First-principles data

Crystal	Space group	Method	Electron occupation of the 3d subshell per manganese atom	Occupied Mn 3d band center relative to the valence band maximum [eV]	Electron occupation of the 5s subshell per tellurium atom	Occupied Te 5s band center relative to the valence band maximum [eV]	Electron occupation of the 5p subshell per tellurium atom	Occupied Te 5p band center relative to the valence band maximum [eV]
orthorhombic MnTe (manganese telluride)	Pnma, orthorhombic	r²SCAN+rVV10	5.4	-2.87	1.8	-10.73	4.9	-2.22